First-principles data

Formula & Space group & Case & Method & Remark & Result \\
\hline
ZnO & - & pair made of a Mg substitutional on Zn and a Cu substitutional on Zn, charge +1, spin 1, about C1 symmetry, nucleus: Zn with 4 O at 1.95 to 2.04 Å, 3.31 Å from the atom with the most spin & DFT-HSE06 & the isotropic part lacks core polarization & principal ⁶⁷Zn hyperfine value (smallest in size) -3.14 MHz; principal ⁶⁷Zn hyperfine value (middle in size) -3.65 MHz; principal ⁶⁷Zn hyperfine value (largest in size) -4.57 MHz \\
(101)-oriented alpha-cristobalite SiO$_2$ with 4.9 Q3 Si-OH surface sites per nm² & - & band of the antisymmetric Si-O stretch of O bonded to two Si (one mode per cell) at the reacting site after the step O-SiMe3* + SiH2Cl2 → O-SiH2Cl* + SiMe3Cl (earlier: SiMe3(NMe2) binds at O-H and loses NMe2 as HNMe2), cell covering 1.6 square nanometres & DFT-PBEsol & not checked against measurements; the product may have lower forms & infrared intensity (per cell, field normal to the surface) 300 km/mol \\
wet-etch step in which aqueous HF$_2$⁻ breaks the Y-O bond of the Y$_2$O$_3$ cluster model YF$_2$(H$_2$O)-OY(OH)$_2$(H$_2$O) & - & 3 extra explicit H2O, [etchant] = 1 M, incoming ligand coordinates to the metal first & r²SCAN-D4/SMD//B3LYP-D4 & this method missed its lab check; includes the metal's uptake of water; the metal may hold too few waters; forms with a further bridge, which can be much lower, were left out & Gibbs energy of the second transition state relative to the separated reactants (Y-F forms, 25 °C) -105.2 kJ/mol \\
TiN(001)/m-HfO$_2$(010)/TiN(001) stack with 3.7 extra O atoms per nm² & - & Hf atom (bonded to 7 O at 2.15 to 2.28 Å and 1 N at 2.19 Å; bonded to the added N; 3.1 Å into the monoclinic HfO2(010) from the electrode's outer plane) at N on O's site (2.1 Å into the monoclinic HfO2(010) from the electrode's outer plane) in a stack & DFT-r2SCAN & one small model of the interface & Bader charge of Hf (ground state) 2.70 e; gain of electrons on the atom with a core hole (in the bands within about 1 eV of the Fermi level) 0.31 \\
gaseous V(SMe)4 & - & name: tetrakis(methanethiolato)vanadium & B2GP-PLYP-D3(BJ)//ωB97X-D3(BJ) & not checked against measurements; spin-contaminated & anion vertical detachment energy 2.01 eV \\
MgO & - & Au substitutional on Mg, charge +1, spin 1, about Oh symmetry & DD-PBE0 on HSE06 geometries & - & net spin on all the Au atoms 0.94 electrons; net spin on all the Mg atoms 0.01 electrons; net spin on all the O atoms 1.05 electrons \\
restructured a-InGaZnO$_4$ with OH groups after adsorption of 5.2 HCl molecules per nm² & - & simulation cell with a 1.16 nm² cross-section parallel to the surface & rev-vdW-DF2//r²SCAN+rVV10 & a rebuilt layer, which a real surface needn't reach; one patch of a glass that a learned potential made & shift of the vacuum level from the unmodified surface (against the potential deep in the slab) 1.09 eV \\
(2×2)-O_fcc/Ir(111) at θ_O = 0.25 & - & Cl atom (in Cl4Nb; bonded to Nb) of reacted NbCl5 (split into Cl4Nb (on Ir and O) and Cl (on Ir)), coverage 0.98 × 10¹⁴ cm⁻² & r²SCAN ΔSCF on r²SCAN+rVV10 geometries & its lab check passed, but had no case like this; other products may be lower & core-level Cl 2p3/2 binding energy (from the Fermi level, calibrated to one measured line) 197.51 eV \\
monoclinic HfO$_2$($\bar{1}$11) hydroxylated to 2.3 bridged and 2.3 terminal OH groups/nm² & - & surface Hf atom (bonded to 6 O, and to O of the adsorbate; 1.9 Å below the adsorbate-free surface's top heavy atom; one of 4 alike) beside intact adsorbed Cr(CO)6, coverage 0.76 × 10¹⁴ cm⁻² & HSE06 ΔSCF on r²SCAN+rVV10 geometries & its lab check passed, but had no case like this; a bond of the surface opens; less sure, as electrons probably drifted into a level that the hole pulls down; less sure for a transition metal in a compound & core-level Hf 4f7/2 binding-energy shift (relative to the substrate's own line) 0.10 eV \\
gaseous CoBr(CO)3 & - & name: bromotricarbonylcobalt & ωB97M-V//ωB97X-D3(BJ) & not checked against measurements; unsure, as CCSD(T) disagrees; a ground state's spin is unsure & adiabatic electron affinity 1.77 eV \\
wurtzite Al$_{0.67}$Sc$_{0.33}$N(0001) capacitor with short-circuited Pt(111) electrodes & - & 8 cation planes thick, ordered alloy with zigzag chains of the rarer cation, fcc Pt strained to fit the film, abrupt single-domain model, with Sc in place of all the outermost cations at its top interface, polarized away from the top interface, planes counted from the interface that the polarization points away from & r²SCAN+rVV10 & not checked against measurements & out-of-plane polar cation-anion offset in cation plane 1 0.56 Å; out-of-plane polar cation-anion offset in cation plane 2 0.51 Å; out-of-plane polar cation-anion offset in cation plane 3 0.49 Å; out-of-plane polar cation-anion offset in cation plane 4 0.50 Å; out-of-plane polar cation-anion offset in cation plane 5 0.50 Å; out-of-plane polar cation-anion offset in cation plane 6 0.49 Å \\
HfZrO$_4$ & Pc & S substitutional on O, polar orthorhombic phase, Hf and Zr in alternate (001) planes, charge -1, spin 1/2, on the O site with 1 Hf and 2 Zr at a mean 2.11 Å, about C1 symmetry, nucleus: Zr with 6 O at 2.10 to 2.38 Å and 1 S at 2.37 Å, with the most spin & DFT-HSE06 & hardly checked against measurements for such a metal; much of the isotropic part may be the PAW potential's error; the isotropic part is numerically unsure by about 3 MHz; the orbital term is left out, and may be large; the isotropic part lacks core polarization & isotropic ⁹¹Zr hyperfine coupling a 68.2 MHz \\